We ran DD-PBE0 on HSE06 geometries on As on Hf's site in monoclinic HfO2 (P21/c) (charge -2, spin 1/2, about C1 symmetry, nucleus: O with 3 Hf at 2.05 to 2.15 Å, 2.95 Å from the atom with the most spin) (remark: this charge is never the stable one) and found that its Fermi contact hyperfine coupling a_iso of ¹⁷O is -12.3 MHz, its ¹⁷O axial hyperfine parameter b with A∥ = a + 2b is -1.86 MHz, its ¹⁷O NQCC is 1.01 MHz and its Voronoi atomic spin population ρ is 0.021 electrons. When a Ga atom occupying a Si lattice site in α-quartz silicon(IV) oxide (P3221) (charge +1, spin 1, about C1 symmetry, nucleus: O with 1 Si at 1.61 Å and 1 Ga at 1.74 Å, 2.86 Å from the atom with the most spin) is calculated with r2SCAN on HSE06 geometries (remark: HSE06, which gave the structure, may spread the hole too far; in a test radical the isotropic part was over 25% off the all-electron value), the Fermi contact hyperfine coupling a_iso of ¹⁷O is -8.00 MHz and the ¹⁷O axial hyperfine parameter b with A∥ = a + 2b is 6.71 MHz.